Calculated properties

r2SCAN ΔSCF on r2SCAN+rVV10 geometries predicts that a surface Mo atom (bonded to O and 10 Mo, and to F of the adsorbate; 1.1 Å below the adsorbate-free surface's top heavy atom) beside intact adsorbed HfF4 on p(2×1)-O/Mo(110) (0.5 ML, threefold hollow) (at a coverage of 0.89/nm²) (remark: its lab check passed, but had no case like this) has a core-level Mo 3d5/2 binding energy (from the Fermi level, calibrated to one measured line) of 228.13 eV, a core-level Mo 3d5/2 binding-energy shift (relative to the substrate's own line) of 0.24 eV, an initial-state part of the Mo 3d5/2 shift (relative to the substrate's own line) of 0.39 eV and a final-state (screening) part of the Mo 3d5/2 shift (relative to the substrate's own line) of -0.15 eV.